Simulation summary

compound	symmetry	case	theory	remark	result	measured
CGeSi4	Imm2, orthorhombic	-	GFN1-xTB (tight binding)	-	Voigt–Reuss–Hill shear modulus 55.12 GPa; E_VRH 141.8 GPa; polycrystalline Poisson's ratio ν (Hill average) 0.286; Vickers hardness (empirical model) 8.324 GPa; polycrystalline longitudinal sound velocity 7.816 km/s; polycrystalline shear wave velocity 4.277 km/s	-
TiNbGeSi3	C2	-	SevenNet-0 (machine-learned potential)	-	Voigt–Reuss–Hill shear modulus 57.18 GPa; E_VRH 151.0 GPa	-
Ag3FBr2	P-3m1, trigonal	-	GGA-PBE	-	Voigt–Reuss–Hill shear modulus 7.09 GPa; E_VRH 20.20 GPa; stiffness matrix element C11 59.49 GPa; stiffness matrix element C12 48.35 GPa; stiffness matrix element C13 40.17 GPa; stiffness matrix element C33 43.41 GPa	-
wurtzite gallium phosphide	P6_3mc, hexagonal	-	GFN1-xTB (tight binding)	-	Voigt–Reuss–Hill shear modulus 38.69 GPa; E_VRH 97.83 GPa; stiffness matrix element C11 125.6 GPa; stiffness matrix element C12 46.59 GPa; stiffness matrix element C13 32.88 GPa; stiffness matrix element C33 146.5 GPa	GaP (F-43m): shear modulus 56.5 GPa, Young's modulus 140 GPa
Fe2Co3Ni3	P4mm, tetragonal	-	EAM (force field)	-	Voigt–Reuss–Hill shear modulus 60.43 GPa; E_VRH 161.1 GPa; stiffness matrix element C11 193.8 GPa; stiffness matrix element C12 143.9 GPa; stiffness matrix element C13 143.4 GPa; stiffness matrix element C33 193.1 GPa	-
CoAg3Cu2	P4mm, tetragonal	-	EAM (force field)	-	Voigt–Reuss–Hill shear modulus 32.58 GPa; E_VRH 89.55 GPa; stiffness matrix element C11 160.0 GPa; stiffness matrix element C12 80.45 GPa; stiffness matrix element C13 113.8 GPa; stiffness matrix element C33 131.8 GPa	-
Na2TaNbO6	R-3, rhombohedral	-	SevenNet-l3i5 (machine-learned potential)	-	Voigt–Reuss–Hill shear modulus 54.50 GPa; E_VRH 143.3 GPa; stiffness matrix element C11 235.5 GPa; stiffness matrix element C12 69.04 GPa; stiffness matrix element C13 82.49 GPa; stiffness matrix element C33 222.9 GPa	-
TiSnS4	P3m1	-	MACE-MPA-0+D3(BJ) (machine-learned potential)	-	Voigt–Reuss–Hill shear modulus 25.81 GPa; E_VRH 65.16 GPa; stiffness matrix element C11 139.7 GPa; stiffness matrix element C12 39.61 GPa; stiffness matrix element C13 14.45 GPa; stiffness matrix element C33 51.90 GPa	-
NiCu7	C2/m, monoclinic	-	PET-OMat-S (machine-learned potential)	-	Voigt–Reuss–Hill shear modulus 55.42 GPa; E_VRH 148.2 GPa	-
ZnHgTe2	P3m1	-	Stillinger-Weber (force field)	-	Voigt–Reuss–Hill shear modulus 17.11 GPa; E_VRH 45.87 GPa; stiffness matrix element C11 77.74 GPa; stiffness matrix element C12 38.60 GPa; stiffness matrix element C13 32.91 GPa; stiffness matrix element C33 69.36 GPa	-
GaAlPSb	Pmm2, orthorhombic	-	MACE-MPA-0 (machine-learned potential)	-	Voigt–Reuss–Hill shear modulus 33.34 GPa; E_VRH 85.55 GPa; polycrystalline Poisson's ratio ν (Hill average) 0.283; Vickers hardness (empirical model) 5.034 GPa; polycrystalline longitudinal sound velocity 5.139 km/s; polycrystalline shear wave velocity 2.827 km/s	-
wurtzite aluminum antimonide	-	-	PW91	-	Voigt–Reuss–Hill shear modulus 28.54 GPa; E_VRH 71.97 GPa; stiffness matrix element C11 91.94 GPa; stiffness matrix element C12 33.69 GPa; stiffness matrix element C13 23.37 GPa	AlSb (F-43m): Young's modulus 83 GPa (polycrystal, 298 K); AlSb (zincblende, F-43m): shear modulus 31.1 GPa (isotropic polycrystal average)
W2NbCrN4	P3m1, trigonal	-	PET-OMat-S (machine-learned potential)	-	Voigt–Reuss–Hill shear modulus 174.4 GPa; E_VRH 439.6 GPa; stiffness matrix element C11 535.5 GPa; stiffness matrix element C12 189.8 GPa; stiffness matrix element C13 159.0 GPa; stiffness matrix element C33 666.0 GPa	-
Hf3Co3Ge2Si	P-6	-	SevenNet-l3i5 (machine-learned potential)	-	Voigt–Reuss–Hill shear modulus 57.41 GPa; E_VRH 154.4 GPa; stiffness matrix element C11 225.1 GPa; stiffness matrix element C12 119.0 GPa; stiffness matrix element C13 143.1 GPa; stiffness matrix element C33 232.6 GPa	-
BaMnSbBi	I4/mmm	-	GGA-PBE	-	Voigt–Reuss–Hill shear modulus 23.25 GPa; E_VRH 57.43 GPa; largest on-site spin moment 3.832 μ_B; polycrystalline Poisson's ratio ν (Hill average) 0.235; polycrystalline longitudinal sound velocity 3.130 km/s; polycrystalline shear wave velocity 1.842 km/s	-
Sr2VPtO6	P4/mmm, tetragonal	-	PET-OMat-S (machine-learned potential)	-	Voigt–Reuss–Hill shear modulus 76.05 GPa; E_VRH 197.8 GPa; stiffness matrix element C11 262.1 GPa; stiffness matrix element C12 108.7 GPa; stiffness matrix element C13 96.72 GPa; stiffness matrix element C33 373.5 GPa	-
Nb2OC	Imm2, orthorhombic	-	SevenNet-0 (machine-learned potential)	-	Voigt–Reuss–Hill shear modulus 85.77 GPa; E_VRH 231.2 GPa; polycrystalline Poisson's ratio ν (Hill average) 0.348; polycrystalline longitudinal sound velocity 6.903 km/s; polycrystalline shear wave velocity 3.332 km/s; θD^el 494.1 K	-
BaAgAs	P63/mmc	-	r2SCAN meta-GGA	-	Voigt–Reuss–Hill shear modulus 32.69 GPa; E_VRH 80.65 GPa; stiffness matrix element C11 111.8 GPa; stiffness matrix element C12 34.62 GPa; stiffness matrix element C13 25.91 GPa	-
BaS2 (barium disulfide)	C2/c, monoclinic	-	r2SCAN meta-GGA	-	Voigt–Reuss–Hill shear modulus 14.56 GPa; E_VRH 38.74 GPa; polycrystalline Poisson's ratio ν (Hill average) 0.330; polycrystalline longitudinal sound velocity 3.913 km/s; polycrystalline shear wave velocity 1.971 km/s; θD^el 212.3 K	-
Ca5OS4	I4/mmm, tetragonal	-	MACE-MPA-0 (machine-learned potential)	-	Voigt–Reuss–Hill shear modulus 39.47 GPa; E_VRH 96.16 GPa; stiffness matrix element C11 106.1 GPa; stiffness matrix element C12 38.52 GPa; stiffness matrix element C13 23.41 GPa; stiffness matrix element C33 129.3 GPa	-
Sr2TiIrS6	I4/m, tetragonal	-	MACE-MPA-0 (machine-learned potential)	-	Voigt–Reuss–Hill shear modulus 29.66 GPa; E_VRH 79.14 GPa; stiffness matrix element C11 122.8 GPa; stiffness matrix element C12 63.43 GPa; stiffness matrix element C13 58.12 GPa; stiffness matrix element C33 112.5 GPa	-
AsSe (arsenic monoselenide)	Fm-3m, cubic	keeping the AsTe lattice	MACE-MPA-0 (machine-learned potential)	-	Voigt–Reuss–Hill shear modulus 22.07 GPa; E_VRH 53.17 GPa; stiffness matrix element C11 91.72 GPa; stiffness matrix element C12 -0.84 GPa; stiffness matrix element C44 12.76 GPa; polycrystalline Poisson's ratio ν (Hill average) 0.205	unstrained AsSe (amorphous): Young's modulus 12.96 GPa
B2NP	P-6m2	-	GFN1-xTB (tight binding)	doubtful: it relaxed to a cell whose proportions differ from the given one's by over 8%	Voigt–Reuss–Hill shear modulus 18.23 GPa; E_VRH 51.77 GPa; stiffness matrix element C11 402.9 GPa; stiffness matrix element C12 391.8 GPa; stiffness matrix element C13 11.99 GPa; stiffness matrix element C33 30.36 GPa	-
Ba2CaFeO4	Pmmm, orthorhombic	-	SevenNet-0 (machine-learned potential)	-	Voigt–Reuss–Hill shear modulus 37.31 GPa; E_VRH 95.04 GPa	-